First-principles data

Crystal & System & Theory & Remark & Maximum atom-resolved spin moment [Bohr magnetons] \\
\hline
wurtzite MnTe (11-20) & 4.4 Å thick & DFT (LDA) & not the ground state & 4.271 \\